Q: What does r2SCAN+rVV10 give for Be2N3H3B2F4 (space group No. 1)?
A: The computed least direct gap is 4.15 eV.

Task: estimate the r2SCAN+rVV10 result for In7Se2S7 (space group No. 164).
Answer: formation energy -0.70 eV per atom